Simulation summary

[HSE06] molecular N2 interstitial defect in a-InGaZnO4, at a site beside a void where it rests at charge 0 as an N2 molecule, with N bonded to Zn at 2.20 Å, and N bonded to In at 2.60 Å, Fermi level at the conduction band minimum, against N2 gas (remark: a learned potential made the glass; not checked against measurements; without dispersion; one site in one model): E_f (q = 0) = 1.85 eV
[RPBE//rev-vdW-DF2] cyclo[C(C(C)(CH3))CHCHC(CH2)CHCH]/Ru(10-11) adsorption system (remark: the same calculation in rev-vdW-DF2 missed its lab check): formation energy referenced to gas-phase CH4 and H2 = 10.57 eV
[HSE06 (relaxed in HSE06)] O vacancy holding two H in amorphous Ga-Zn oxide (Ga:Zn = 5:1), mean over sites, Fermi level at the conduction band minimum, against ½O2 and ½H2 (remark: a learned potential made the glass; not checked against measurements): E_f (q = +2) = 4.35 eV, E_f (q = 0) = 4.06 eV
[RPBE//rev-vdW-DF2] COH/Ir(111) (remark: the same calculation in rev-vdW-DF2 missed its lab check): formation energy w.r.t. CH4(g) + H2O(g) + H2(g) = 1.40 eV
[rev-vdW-DF2] SiClCH3 adsorbate on Mo5Si3(110), Si-terminated (remark: this method missed its lab check): ΔEf [CH4(g)/SiH4(g)/HCl(g)/H2(g) reference] = -1.69 eV
[optB88-vdW//rev-vdW-DF2] Rh(CO)2(ads) on RhAl(110) with Al/Rh termination (remark: the same calculation in rev-vdW-DF2 missed its lab check): ΔE_form (ref. Rh(s), CH4(g), H2O(g), H2(g)) = 2.07 eV
[HSE06] interstitial H near the interface of amorphous Al2O3 on amorphous In3GaZn2O8, 5.3 Å into the amorphous In3GaZn2O8 from interface 1, bonded to 1 O at charge +1, bonded to 1 In + 1 Zn at charge -1, Fermi level at the VBM of amorphous In3GaZn2O8, against H2 molecules (remark: one site in one model; not checked against measurements): E_f (q = +1) = -3.56 eV, E_f (q = -1) = 3.46 eV
[HSE06] interstitial O in amorphous Ga-Zn oxide (Ga:Zn = 1:5), at a site where it rests at charge 0 as a peroxide ion, with O bonded to Zn at 1.93 Å, Zn at 2.08 Å, and O bonded to Zn at 1.94 Å, Zn at 1.98 Å, Fermi level at the conduction band minimum, against ½O2 (remark: a learned potential made the glass; not checked against measurements, and a related check on crystals missed; one site in one model): E_f (q = 0) = 0.86 eV
[r2SCAN+rVV10//rev-vdW-DF2] Mo(N(CH3)2)2(NH2) adsorbed on Mo/N-terminated β-Mo2N(001) (remark: the same calculation in rev-vdW-DF2 missed its lab check): ΔE_form (ref. Mo(s), CH4(g), NH3(g), H2(g)) = 1.53 eV
[rev-vdW-DF2] BI adsorbed on Mo(321) (remark: this method missed its lab check; some starts fell apart, so it may be short-lived): formation energy w.r.t. BH3(g) + HI(g) + H2(g) = -2.50 eV
[optB88-vdW//rev-vdW-DF2] CH3CH(CH3)NC(CH2)NC(CH3)CH3(ads) on NiSi(111) with Ni/Si termination (remark: the same calculation in rev-vdW-DF2 missed its lab check): formation energy w.r.t. CH4(g) + NH3(g) + H2(g) = 5.70 eV
[HISS] V_O near the SiO2/4H-SiC(1-100) interface, 1.2 Å into the amorphous SiO2 from interface 2, at a site bonded to 2 Si, Fermi level at the VBM of 4H-SiC, against O2 molecules (remark: one site in one model; not checked against measurements): E_f (q = +2) = 5.34 eV, E_f (q = +1) = 5.84 eV, E_f (q = 0) = 6.17 eV